Task: estimate the r²SCAN result for iridium grain-boundary diffusion along the CSL Σ5 (310)[001] symmetric tilt boundary in face-centred cubic rhodium (remark: this method missed its lab check).
Answer: Ir interstitial(cy) migration barrier along [001] 0.42 eV